{"compound": "(001)-oriented triclinic Ga2ZnTeS3 surface", "space_group": "P1", "system": "top layer a half-occupied layer of Ga, then 2 S, from the bulk band edges", "method": "r2SCAN", "conduction band minimum below the vacuum level [eV]": 4.4}
{"compound": "S0.119Sn0.881O2", "space_group": "P4_2/mnm", "system": "substitutionally disordered alloy", "method": "HSE06", "calculated fundamental gap including spin–orbit effects [eV]": 2.28}